| Compound | Space group | Case | Method | Remark | Result |
|---|---|---|---|---|---|
| yttrium indium vanadium oxide YInV$_{2}$O$_{8}$ | I$\bar{4}$m2, No. 119 | - | DD-r2SCANH | - | computed maximum bandgap in the neighbourhood of the Fermi energy 5.157 eV; computed HOMO-LUMO energy gap ΔE$_{HL}$ 5.157 eV |
| Al$_{4}$P$_{3}$As(11$\bar{2}$0) | P3m1, No. 156 | 7.8 Å film | HSE06 | - | computed minimum direct energy gap 2.565 eV |
| 2H-WS2 | P63/mmc | Gd substituting for W, 1 in 8 | r2SCAN+D3(BJ) | doubtful | net μ$_{spin}$ per cell 4.938 Bohr magnetons; max. atomic spin moment m$_{s}$ 6.829 Bohr magnetons |
| nickel bismuth selenide NiBiSe | P2$_{1}$3, No. 198 | (001) facet, 12.3 Å film | TM | - | workfunction 4.35 eV |
| Ag$_{3}$BrI$_{2}$ | Cm, No. 8 | - | HSE06 | - | computed maximum bandgap in the neighbourhood of the Fermi energy 2.415 eV; computed HOMO-LUMO energy gap ΔE$_{HL}$ 2.415 eV |
| Pt4S3Se5 | - | Bi substituting for Pt (site 4 of 4) in a sheet, 8.33% Bi | HSE06 | doubtful | computed maximum bandgap in the neighbourhood of the Fermi energy 0.726 eV |
| Ru-Co-Ni compound Ru$_{2}$Co$_{5}$Ni$_{3}$ | P3m1, No. 156 | - | PBEsol | - | a 2.534 Å; c-axis lattice parameter 20.00 Å |
| LaZnSbS | R$\bar{3}$m, No. 166 | hafnium substituting for lanthanum (Hf$_{\mathrm{La}}$), 1 in 8 | PET-OMAD-S+D3(BJ) (machine-learned potential) | - | substitution energy E$_{sub}$ 1.62 eV |
| palladium telluride PdTe$_{2}$ | Pnma, No. 62 | neutral carbon interstitial (C$_{\mathrm{i}}$), 24-atom cell | HSE06 | - | density of states N(E) averaged over approximately E$_{F}$ ± 0.4 eV 0.327 states/eV per atom |
| La2NiAgZn | P21/m | (001) surface, 13.8 Å film | SG4 | - | density of states N(E) averaged over approximately E$_{F}$ ± 0.2 eV 0.804 states/eV per atom |
| Sn2TiO4 | P42/mbc | P substituting for Sn, 1 in 8 | r²SCAN | doubtful: the cells may be in different spin or electronic states, so their differences needn't come from the stated change | net μ$_{spin}$ per cell 0.333 Bohr magnetons; max. atomic spin moment m$_{s}$ 0.154 Bohr magnetons |
| SnSi$_{6}$C | P1, No. 1 | neutral carbon vacancy (V$_{\mathrm{C}}$), 32-atom cell, from the pure elements | PET-OMat-S (machine-learned potential) | - | ΔE$_{f}$ -0.45 eV |